Computed values

* TiMgLi2O4 in I-4m2, Va_O^{0} (6-fold site), supercell size: 40 atoms, reference: pure elements: LDA (remark: doubtful: it includes the strain energy of another functional's geometry) formation energy E_f 6.74 eV